Computed values

monoclinic AgAlSnTe2S2 in C2 was studied in BEEF-vdW (remark: doubtful), where its average electron effective mass equals 0.21 m_0.

trigonal Cd6Be2Se5Te3 in P3m1 was studied in r²SCAN, where its average electron effective mass equals 0.12 m_0.

tetragonal K2PtF4Cl2 in I4/mmm was studied in PBEsol, where its average electron effective mass equals 0.78 m_0.

Within r2SCAN+SOC, Rb2KTlBr4 in P2/m is found to have an average electron effective mass of 0.72 m_0.

Within TASK, trigonal Pb4HgZnTe6 in P3m1 is found to have an average electron effective mass of 0.17 m_0.

monoclinic Cs2SnZn2Te4 in C2/m was studied in SCAN+rVV10 (remark: doubtful), where its average electron effective mass equals 0.36 m_0.

Cd2Mg3ZnS6 in P1 was studied in PBEsol, where its average electron effective mass equals 0.20 m_0.

BiNbO4 in Cmc21 was studied in EV93 (remark: doubtful), where its average electron effective mass equals 0.98 m_0.

orthorhombic LuAt3 in Cmcm was studied in r2SCAN+D3(BJ), where its average electron effective mass equals 0.56 m_0.

orthorhombic Fr2Mn2BrCl5 in Amm2 was studied in r²SCAN (remark: not the ground state), where its average electron effective mass equals 1.68 m_0.

Within BEEF-vdW, triclinic Cd5STeSe3 in P1 is found to have an average electron effective mass of 0.06 m_0.

Within r²SCAN, orthorhombic Zn2Cd3S2Te3 in Imm2 is found to have an average electron effective mass of 0.12 m_0.